Computed values

Crystal; Space group; Theory; Highest infrared-active longitudinal optical mode frequency [cm^-1]
SrMgAsF; P4/nmm; r2SCAN; 351
Tl3TaSe4; I-43m; r2SCAN and r2SCAN+rVV10; 284
orthorhombic SrSnO3; Pnma; r2SCAN; 729
C6H4MoN6O8Zn2; I-42m; r2SCAN and r2SCAN+rVV10; 3244
CsMoO3(IO3); Pna2_1; r2SCAN; 969
KSmP2S6; P2_1; r2SCAN; 674
CaYO2(O2); Cm; r2SCAN and HSE06; 1199
NASICON-type RbHf2(PO4)3; -; r2SCAN; 1223
trigonal Te; -; r2SCAN and r2SCAN+rVV10; 138
AgHg2GaS4; I-42m; r2SCAN; 347
Rb2SiS3; C2/m; r2SCAN and r2SCAN+rVV10; 626
AgCd2AlO4; I-42m; r2SCAN; 758
Sm3CuSiS7; P6_3; r2SCAN; 570
KMgSb; P4/nmm; r2SCAN and r2SCAN+rVV10; 274
Rb3P6N11; P4_132; r2SCAN; 1257
CrOF; Cmcm; r2SCAN+U+rVV10 and HSE06; 753
CaMnP2O7; P-1; r2SCAN+U and HSE06; 1234
Ba2RuF8; C2/m; r2SCAN and HSE06; 687
vacancy-ordered double perovskite Cs2SnBr6; Fm-3m; r2SCAN and r2SCAN+rVV10; 229
SrB5O7F3; Cmc21; r2SCAN; 1492
BeS; P6_3mc; r2SCAN; 673
marcasite-type NiSe2; Pnnm; r2SCAN and PBEsol+U; 207
ScSbO3; R3m; r2SCAN; 705
TiTaO4; P2_1/c; r2SCAN+U and HSE06; 821